compound  space group  case  functional  remark  result
cubic Rb4Cl3F  No. 221  -  GGA-PBEsol  -  CBM effective mass 0.44 m₀
TiO2  Pnma  Nb substituting for Ti, 1 in 8  GGA-PBEsol  doubtful  total magnetic moment per cell 0.101 μ_B; highest spin moment of any atom 0.012 μ_B
monoclinic Zr6CN5  No. 12  (100) surface plane, t_film = 4.8 Å  DFT-LDA  -  mean nearest-neighbor separation 2.209 Å; distance between the top and bottom atomic planes of the slab 3.064 Å; minimum atomic pair distance r_min 2.185 Å
ferroelectric LiTaO3  R3c  neutral Li vacancy, 40-atom cell, from the pure elements  GGA-PBE  doubtful: it includes the strain energy of another functional's geometry  defect formation energy 5.0 eV